| Compound | Case | Method | Remark | ²H C_Q [MHz] | Asymmetry η$_{Q}$ of the quadrupole coupling tensor |
|---|---|---|---|---|---|
| glassy InGaZnO$_{4}$ | H atom (of a hydroxyl; nearest O at 0.991 and 1.74 Å; its O has Ga at 2.09 Å (which has 5 O), In at 2.11 Å (5 O), Zn at 2.23 Å (5 O)) at interstitial H (charge +1; as a hydroxyl; nearest metals In at 2.5 Å, Ga at 2.6 Å, Ga at 2.7 Å, Zn at 2.7 Å and In at 3.0 Å) | HSE06 on r2SCAN geometries | such values missed their lab check, which had only other elements; a learned potential made the glass | 0.216 | 0.07 |
| amorphous mixed oxide of indium, gallium and zinc in the atomic proportions 5:1:3 | H atom (of a hydroxyl; nearest O at 1.002 and 1.57 Å; its O has Zn at 2.01 Å (which has 4 O), In at 2.17 Å (5 O), In at 2.30 Å (6 O)) at interstitial H (charge +1; as a hydroxyl; nearest metals Zn at 2.2 Å, Ga at 2.5 Å, In at 2.7 Å, In at 2.7 Å and In at 2.7 Å) | HSE06 on r2SCAN geometries | such values missed their lab check, which had only other elements; a learned potential made the glass; the structure isn't a minimum in HSE06 | 0.189 | 0.04 |
| amorphous mixed oxide of indium, gallium and zinc in the atomic proportions 1:2:1 | H atom (neighbours Ga at 1.55 Å (which has 3 O); nearest O at 2.72 and 2.84 Å) at an O vacancy holding one H (charge +1; as H on metal; the missing O was bonded to 3 Ga; nearest metals Ga at 1.7 Å, Ga at 2.7 Å, Zn at 3.2 Å, Ga at 3.3 Å and Zn at 3.5 Å) | r²SCAN | such values missed their lab check, which had only other elements; a learned potential made the glass | 0.077 | 0.04 |
| amorphous mixed oxide of indium, gallium and zinc in the atomic proportions 1:3:6 | H atom (neighbours Zn at 1.62 Å (which has 4 O), Ga at 1.88 Å (3 O); nearest O at 2.55 and 2.61 Å) at an O vacancy holding one H (charge -1; as H on metal; the missing O was bonded to 2 Ga and 1 Zn; nearest metals Ga at 1.8 Å, Zn at 2.0 Å, Ga at 2.4 Å, Zn at 2.5 Å and Zn at 3.1 Å) | HSE06 on r2SCAN geometries | such values missed their lab check, which had only other elements; a learned potential made the glass; it may ionize in a larger cell; metals trap two of the electrons, and in HSE06 such forms are almost never as stable as charge +1 | 0.080 | 0.07 |
| amorphous mixed oxide of indium, gallium and zinc in the atomic proportions 1:3:2 | H atom (of a hydroxyl; nearest O at 0.985 and 1.86 Å; its O has Zn at 1.96 Å (which has 4 O), In at 2.11 Å (6 O)) at an O vacancy holding two H (charge +2; as one H on metal and a hydroxyl; the missing O was bonded to 2 Ga and 1 Zn; nearest metals Ga at 1.7 Å, Zn at 1.9 Å, Ga at 2.5 Å, Ga at 3.1 Å and In at 3.5 Å) | r²SCAN | such values missed their lab check, which had only other elements; a learned potential made the glass | 0.234 | 0.06 |
| amorphous oxide of In and Zn in the atomic ratio 1:3 | H atom (neighbours Zn at 1.67 Å (which has 3 O), Zn at 1.71 Å (4 O); nearest O at 2.44 and 2.55 Å) at interstitial H (charge -1; as H on metal; nearest metals Zn at 1.7 Å, Zn at 1.7 Å, Zn at 2.6 Å, Zn at 2.6 Å and Zn at 2.7 Å) | r²SCAN | such values missed their lab check, which had only other elements; a learned potential made the glass; usually not the lowest form at this charge | 0.050 | 0.52 |
| amorphous oxide of In and Ga in the atomic ratio 1:1 | H atom (neighbours Ga at 1.54 Å (which has 3 O); nearest O at 2.66 and 2.68 Å) at an O vacancy holding one H (charge -1; as H on metal; the missing O was bonded to 2 In and 1 Ga; nearest metals In at 1.8 Å, In at 2.1 Å, Ga at 2.1 Å, In at 3.7 Å and Ga at 3.7 Å) | HSE06 on r2SCAN geometries | such values missed their lab check, which had only other elements; a learned potential made the glass; metals trap two of the electrons, and in HSE06 such forms are almost never as stable as charge +1 | 0.083 | 0.08 |
| amorphous mixed oxide of indium, gallium and zinc in the atomic proportions 2:1:2 | H atom (neighbours Ga at 1.71 Å (which has 4 O), In at 2.12 Å (5 O); nearest O at 2.56 and 2.61 Å) at an O vacancy holding one H (charge +1; as H on metal; the missing O was bonded to 3 In and 1 Ga; nearest metals Ga at 1.9 Å, In at 2.2 Å, In at 2.4 Å, In at 2.5 Å and Ga at 3.4 Å) | HSE06 on r2SCAN geometries | such values missed their lab check, which had only other elements; a learned potential made the glass | 0.044 | 0.55 |
| amorphous oxide of In and Zn in the atomic ratio 2:1 | H atom (neighbours In at 1.81 Å (which has 4 O), In at 2.12 Å (4 O); nearest O at 2.76 and 2.78 Å) at an O vacancy holding one H (charge +1; as H on metal; the missing O was bonded to 3 In; nearest metals In at 1.8 Å, In at 2.1 Å, In at 3.5 Å, In at 3.6 Å and In at 3.6 Å) | LAK on r2SCAN geometries | such values missed their lab check, which had only other elements; a learned potential made the glass; includes a lasting rearrangement of the glass | 0.068 | 0.03 |
| amorphous mixed oxide of indium, gallium and zinc in the atomic proportions 3:1:1 | H atom (neighbours Ga at 1.86 Å (which has 4 O), In at 2.29 Å (5 O); nearest O at 2.54 and 2.61 Å) at an O vacancy holding one H (charge +1; as H on metal; the missing O was bonded to 3 In and 1 Ga; nearest metals Ga at 2.0 Å, In at 2.3 Å, In at 2.4 Å, In at 2.5 Å and In at 2.9 Å) | HSE06 on r2SCAN geometries | such values missed their lab check, which had only other elements; a learned potential made the glass | 0.017 | 0.32 |
| amorphous oxide of Ga and Zn in the atomic ratio 5:1 | H atom (of a hydroxyl; nearest O at 0.970 and 2.34 Å; its O has Ga at 1.89 Å (which has 5 O), Ga at 1.94 Å (3 O)) at interstitial H (charge -1; as a hydroxyl; nearest metals Ga at 2.4 Å, Ga at 2.4 Å, Zn at 2.9 Å, Ga at 2.9 Å and Ga at 3.3 Å) | r²SCAN | such values missed their lab check, which had only other elements; a learned potential made the glass; metals trap two of the electrons, and in HSE06 such forms are almost never as stable as charge +1 | 0.287 | 0.07 |
| amorphous oxide of In and Zn in the atomic ratio 1:1 | H atom (of a hydroxyl; nearest O at 1.017 and 1.50 Å; its O has Zn at 1.96 Å (which has 4 O), Zn at 2.03 Å (5 O), Zn at 2.07 Å (5 O)) at interstitial H (charge +1; as a hydroxyl; nearest metals Zn at 2.2 Å, Zn at 2.4 Å, Zn at 2.5 Å, In at 2.6 Å and In at 2.7 Å) | HSE06 on r2SCAN geometries | such values missed their lab check, which had only other elements; a learned potential made the glass; includes a lasting rearrangement of the glass | 0.151 | 0.05 |
| glassy Ga$_{2}$O$_{3}$ | H atom (neighbours Ga at 1.62 Å (which has 4 O), Ga at 2.04 Å (4 O), Ga at 2.18 Å (4 O); nearest O at 2.44 and 2.45 Å) at an O vacancy holding one H (charge +1; as H on metal; the missing O was bonded to 3 Ga; nearest metals Ga at 1.7 Å, Ga at 2.0 Å, Ga at 2.0 Å, Ga at 2.9 Å and Ga at 3.1 Å) | HSE06 on r2SCAN geometries | such values missed their lab check, which had only other elements; a learned potential made the glass | 0.070 | 0.35 |
| amorphous mixed oxide of indium, gallium and zinc in the atomic proportions 2:2:1 | H atom (neighbours Zn at 1.61 Å (which has 3 O), In at 2.11 Å (5 O); nearest O at 2.42 and 2.65 Å) at interstitial H (charge -1; as H on metal; nearest metals Zn at 1.6 Å, In at 2.1 Å, Ga at 2.7 Å, In at 2.8 Å and In at 3.3 Å) | LAK on r2SCAN geometries | such values missed their lab check, which had only other elements; a learned potential made the glass; usually not the lowest form at this charge; includes a lasting rearrangement of the glass | 0.061 | 0.29 |
| amorphous mixed oxide of indium, gallium and zinc in the atomic proportions 3:2:1 | H atom (neighbours Ga at 1.61 Å (which has 3 O), Zn at 2.19 Å (4 O); nearest O at 2.76 and 2.78 Å) at an O vacancy holding two H (charge +2; as one H on metal and a hydroxyl; the missing O was bonded to 2 In, 1 Ga and 1 Zn; nearest metals Ga at 1.9 Å, Zn at 2.4 Å, In at 2.7 Å, In at 3.0 Å and In at 3.7 Å) | LAK on r2SCAN geometries | such values missed their lab check, which had only other elements; a learned potential made the glass | 0.069 | 0.09 |
| amorphous In2O3 | H atom (neighbours In at 1.89 Å (which has 4 O), In at 1.92 Å (4 O); nearest O at 2.69 and 2.77 Å) at an O vacancy holding two H (charge 0; as two H on metals; the missing O was bonded to 4 In; nearest metals In at 2.1 Å, In at 2.4 Å, In at 2.7 Å, In at 2.8 Å and In at 3.5 Å) | r²SCAN | such values missed their lab check, which had only other elements; a learned potential made the glass; includes a lasting rearrangement of the glass | 0.049 | 0.51 |
| amorphous mixed oxide of indium, gallium and zinc in the atomic proportions 2:1:1 | H atom (neighbours Zn at 1.64 Å (which has 2 O), In at 1.89 Å (5 O); nearest O at 2.50 and 2.60 Å; H at 2.25 Å) at an O vacancy holding two H (charge 0; as two H on metals; the missing O was bonded to 1 In, 1 Ga and 1 Zn; nearest metals Zn at 1.5 Å, Ga at 2.0 Å, In at 2.2 Å, Ga at 2.8 Å and Zn at 3.7 Å) | HSE06 on r2SCAN geometries | such values missed their lab check, which had only other elements; a learned potential made the glass | 0.049 | 0.71 |
| amorphous mixed oxide of indium, gallium and zinc in the atomic proportions 5:1:6 | H atom (neighbours Zn at 1.62 Å (which has 3 O), In at 2.04 Å (5 O); nearest O at 2.71 and 2.83 Å) at interstitial H (charge -1; as H on metal; nearest metals Zn at 1.6 Å, In at 2.0 Å, Zn at 3.0 Å, Ga at 3.1 Å and Zn at 3.2 Å) | r²SCAN | such values missed their lab check, which had only other elements; a learned potential made the glass; usually not the lowest form at this charge | 0.069 | 0.14 |
| amorphous Ga-Zn oxide (Ga:Zn = 1:2) | H atom (neighbours Ga at 1.65 Å (which has 3 O), Zn at 1.85 Å (4 O); nearest O at 2.84 and 2.85 Å) at an O vacancy holding one H (charge +1; as H on metal; the missing O was bonded to 2 Ga and 1 Zn; nearest metals Ga at 1.8 Å, Zn at 1.9 Å, Zn at 2.5 Å, Ga at 3.2 Å and Zn at 3.6 Å) | r²SCAN | such values missed their lab check, which had only other elements; a learned potential made the glass; includes a lasting rearrangement of the glass | 0.056 | 0.40 |
| amorphous In-Ga-Zn oxide (In:Ga:Zn = 3:1:2) | H atom (of a hydroxyl; nearest O at 0.966 and 2.64 Å; its O has In at 2.17 Å (which has 6 O), In at 2.27 Å (5 O); H at 1.98 Å) at an O vacancy holding two H (charge +2; as one H on metal and a hydroxyl; the missing O was bonded to 2 In and 1 Ga; nearest metals Ga at 1.8 Å, In at 2.2 Å, In at 2.4 Å, Ga at 3.4 Å and Zn at 3.5 Å) | LAK on r2SCAN geometries | such values missed their lab check, which had only other elements; a learned potential made the glass | 0.304 | 0.03 |
| amorphous In-Ga-Zn oxide (In:Ga:Zn = 1:1:4) | H atom (of a hydroxyl; nearest O at 0.970 and 2.24 Å; its O has Ga at 1.94 Å (which has 4 O), Zn at 2.06 Å (4 O), In at 2.57 Å (6 O)) at interstitial H (charge -1; as a hydroxyl; nearest metals Ga at 2.5 Å, Zn at 2.7 Å, In at 2.8 Å, Ga at 3.4 Å and Zn at 3.6 Å) | HSE06 on r2SCAN geometries | such values missed their lab check, which had only other elements; a learned potential made the glass; metals trap two of the electrons, and in HSE06 such forms are almost never as stable as charge +1; includes a lasting rearrangement of the glass | 0.287 | 0.02 |
| amorphous oxide of In and Ga in the atomic ratio 3:1 | H atom (neighbours Ga at 1.55 Å (which has 3 O); nearest O at 2.52 and 2.55 Å) at an O vacancy holding one H (charge -1; as H on metal; the missing O was bonded to 1 In and 2 Ga; nearest metals Ga at 1.7 Å, Ga at 1.9 Å, In at 2.0 Å, In at 3.2 Å and Ga at 3.2 Å) | r²SCAN | such values missed their lab check, which had only other elements; a learned potential made the glass; it may ionize in a larger cell; metals trap two of the electrons, and in HSE06 such forms are almost never as stable as charge +1 | 0.076 | 0.06 |
| amorphous oxide of In and Zn in the atomic ratio 1:2 | H atom (neighbours Zn at 1.70 Å (which has 3 O), In at 1.97 Å (5 O), In at 2.37 Å (4 O); nearest O at 2.35 and 2.64 Å) at an O vacancy holding one H (charge -1; as H on metal; the missing O was bonded to 2 In and 2 Zn; nearest metals Zn at 1.9 Å, Zn at 2.0 Å, In at 2.2 Å, In at 2.4 Å and Zn at 3.3 Å) | HSE06 on r2SCAN geometries | such values missed their lab check, which had only other elements; a learned potential made the glass; it may ionize in a larger cell; metals trap two of the electrons, and in HSE06 such forms are almost never as stable as charge +1 | -0.041 | 0.60 |